First-principles data

O5 Sc2 Sr2 in P4/mmm by HSE06 → lattice parameter along the a axis 4.073 angstrom, lattice parameter c 7.865 angstrom, ρ 4.393 g/cm3, mean nearest-neighbour distance 2.180 angstrom, min. Sc–1NN distance 1.959 angstrom, longest Sc–neighbour distance in the first coordination sphere 2.063 angstrom
Ga3 In3 P1 Sb5 in Pm, uniaxial [001] strain of +2.4% by r2SCAN → lattice parameter along the a axis 7.605 angstrom, b 4.387 angstrom, lattice parameter c 11.07 angstrom, ρ 5.364 g/cm3, mean nearest-neighbour distance 2.641 angstrom, min. Ga–1NN distance 2.625 angstrom